rhombohedral BaCu8Sc in R3m, compare: mixture | RPBE | RPBE band gap 0.00 eV
tetragonal B4Co4La in P42/n, compare: mixture | RPBE | RPBE band gap 0.00 eV
orthorhombic AsNV3 in Cmcm, compare: mixture | RPBE | RPBE band gap 0.00 eV; vs experiment: band gap = 0 eV (filled Re3B type, a metal, no gap)